Calculated properties

At the r²SCAN+U level, V3O4F2 [Pmn21, #31] shows a nearest-neighbour bond length d(V–O) of 1.84 Å and a nearest-neighbour bond length d(V–F) of 2.04 Å.
At the r²SCAN+rVV10 level, Sr3TeS2 [P-3m1, #164] shows a nearest-neighbour bond length d(Sr–S) of 3.05 Å and a nearest-neighbour bond length d(Sr–Te) of 3.26 Å.